Calculated properties

OH adsorbed on bare Au(111), coverage 0.86 per nm², intact
functional: RPBE
remark: the real surface's reconstruction is left out
shortest O_ads–Au_surf bond distance: 2.34 Å